tetragonal Ca3BiBrCl2 (P4/mmm, no. 123) | GAM | C13 11.38 GPa | C33 64.04 GPa | C44 14.22 GPa | ν (Hill average) 0.236 | longitudinal sound velocity vl (polycrystalline) 3.889 km s⁻¹ | isotropic aggregate VS 2.287 km s⁻¹
rhombohedral Cd2Zn3SSe4 (R3m, no. 160) | HISS | C13 40.47 GPa | C33 116.5 GPa | C44 21.60 GPa | ν (Hill average) 0.325 | longitudinal sound velocity vl (polycrystalline) 4.295 km s⁻¹ | isotropic aggregate VS 2.189 km s⁻¹
trigonal Zn2SeCl2 (P-3m1, no. 164) | DFT (LDA) | C13 15.72 GPa | C33 41.03 GPa | C44 9.46 GPa | ν (Hill average) 0.285
trigonal AlGeP (P3m1, no. 156) | DFT (PBEsol) | C13 38.84 GPa | C33 161.1 GPa | C44 40.69 GPa | ν (Hill average) 0.254 | estimated Vickers hardness (empirical correlation) 7.095 GPa | longitudinal sound velocity vl (polycrystalline) 6.473 km s⁻¹
tetragonal BaLaMg2 (P4/mmm, no. 123) | DFT (PBEsol) | C13 21.84 GPa | C33 31.39 GPa | C44 28.08 GPa | ν (Hill average) 0.259 | longitudinal sound velocity vl (polycrystalline) 3.385 km s⁻¹ | isotropic aggregate VS 1.930 km s⁻¹
tetragonal Rh2ZnAl (P4/mmm, no. 123) | hybrid DFT (HSE06) | C13 139.8 GPa | C33 310.7 GPa | C44 117.1 GPa | ν (Hill average) 0.276 | longitudinal sound velocity vl (polycrystalline) 6.050 km s⁻¹ | isotropic aggregate VS 3.368 km s⁻¹
LaGd2In3 (P4/mmm) | DFT (PBEsol) | C13 51.24 GPa | C33 93.73 GPa | C44 51.41 GPa | maximum site-projected spin moment 7.182 Bohr magnetons | ν (Hill average) 0.279 | longitudinal sound velocity vl (polycrystalline) 3.371 km s⁻¹
tetragonal MnNb2Rh3 (P4/mmm, no. 123) | DFT (PBEsol) (remark: not the ground state) | C13 194.3 GPa | C33 325.7 GPa | C44 117.7 GPa | maximum site-projected spin moment 3.409 Bohr magnetons | ν (Hill average) 0.330 | longitudinal sound velocity vl (polycrystalline) 5.661 km s⁻¹
rhombohedral YPdSi2 (R-3m, no. 166) | DFT (PBEsol) | C13 71.44 GPa | C33 152.0 GPa | C44 63.78 GPa | Drude plasma energy ħω_p averaged over directions 4.833 eV | ab-plane unscreened plasma frequency 4.941 eV | c-axis Drude plasma frequency 4.611 eV
tetragonal Ca2SbH (P4/nmm, no. 129) | DFT (PBEsol) | C13 16.31 GPa | C33 119.3 GPa | C44 26.06 GPa | ν (Hill average) 0.202 | longitudinal sound velocity vl (polycrystalline) 4.855 km s⁻¹ | isotropic aggregate VS 2.965 km s⁻¹
rhombohedral LaTlSe2 (R-3m, no. 166) | DFT (PBEsol) | C13 29.70 GPa | C33 58.33 GPa | C44 26.24 GPa | ν (Hill average) 0.280 | longitudinal sound velocity vl (polycrystalline) 3.179 km s⁻¹ | isotropic aggregate VS 1.759 km s⁻¹
trigonal Ca2Zn2O2SeTe (P3m1, no. 156) | DFT (PBEsol) | C13 35.57 GPa | C33 84.25 GPa | C44 24.92 GPa | ν (Hill average) 0.294 | longitudinal sound velocity vl (polycrystalline) 4.560 km s⁻¹ | isotropic aggregate VS 2.461 km s⁻¹
Cs3ReO4 (I-42m) | DFT (PBEsol) | C13 21.56 GPa | C33 25.50 GPa | C44 11.03 GPa | ν (Hill average) 0.329 | longitudinal sound velocity vl (polycrystalline) 2.744 km s⁻¹ | isotropic aggregate VS 1.386 km s⁻¹
tetragonal NbRh2Al (P4/mmm, no. 123) | DFT (PBEsol) | C13 170.3 GPa | C33 345.6 GPa | C44 133.6 GPa | ν (Hill average) 0.286 | longitudinal sound velocity vl (polycrystalline) 6.338 km s⁻¹ | isotropic aggregate VS 3.468 km s⁻¹
trigonal VZrS3Te (P3m1, no. 156) | rVV10 | C13 11.09 GPa | C33 43.91 GPa | C44 9.94 GPa | maximum site-projected spin moment 1.189 Bohr magnetons | ν (Hill average) 0.267
Sc2NiGa (P4/mmm) | DFT (PBEsol) | C13 84.53 GPa | C33 123.8 GPa | C44 61.13 GPa | Drude plasma energy ħω_p averaged over directions 3.796 eV | ab-plane unscreened plasma frequency 4.177 eV | (ρλ)_avg over directions 14.13 10⁻¹⁶ Ω m²
tetragonal AgPt2Zn (I-4m2, no. 119) | DFT (PBEsol) | C13 179.0 GPa | C33 234.1 GPa | C44 74.04 GPa | Drude plasma energy ħω_p averaged over directions 5.240 eV | ab-plane unscreened plasma frequency 4.810 eV | c-axis Drude plasma frequency 6.008 eV
rhombohedral SrPtAl2 (R-3m, no. 166) | DFT (PBEsol) | C13 21.20 GPa | C33 86.32 GPa | C44 21.70 GPa | Drude plasma energy ħω_p averaged over directions 4.627 eV | ab-plane unscreened plasma frequency 5.410 eV | c-axis Drude plasma frequency 2.384 eV
L10 TaIr | DFT (PBEsol) | C13 222.9 GPa | C33 505.1 GPa | C44 150.6 GPa | ν (Hill average) 0.323 | longitudinal sound velocity vl (polycrystalline) 4.837 km s⁻¹ | isotropic aggregate VS 2.473 km s⁻¹
rhombohedral CaPdH6 (R-3m, no. 166) | PBEsol+SOC | C13 22.29 GPa | C33 79.73 GPa | C44 25.40 GPa | ν (Hill average) 0.227 | longitudinal sound velocity vl (polycrystalline) 4.785 km s⁻¹ | isotropic aggregate VS 2.845 km s⁻¹
L10 TiIr | DFT (PBEsol) | C13 186.2 GPa | C33 373.7 GPa | C44 82.77 GPa | ν (Hill average) 0.339 | longitudinal sound velocity vl (polycrystalline) 5.205 km s⁻¹ | isotropic aggregate VS 2.569 km s⁻¹
tetragonal CsKRb2Mg4As4 (I4mm, no. 107) | DFT (PBEsol) | C13 13.96 GPa | C33 29.93 GPa | C44 12.20 GPa | ν (Hill average) 0.217 | longitudinal sound velocity vl (polycrystalline) 3.607 km s⁻¹ | isotropic aggregate VS 2.168 km s⁻¹
trigonal Zn3Se2Te (P3m1, no. 156) | DFT (PBEsol) | C13 35.19 GPa | C33 108.5 GPa | C44 23.19 GPa | ν (Hill average) 0.304 | longitudinal sound velocity vl (polycrystalline) 4.145 km s⁻¹ | isotropic aggregate VS 2.200 km s⁻¹
GeSnS4 (I-4) | DFT (PBEsol) | C13 19.40 GPa | C33 33.07 GPa | C44 18.83 GPa | ν (Hill average) 0.249 | longitudinal sound velocity vl (polycrystalline) 2.959 km s⁻¹ | isotropic aggregate VS 1.710 km s⁻¹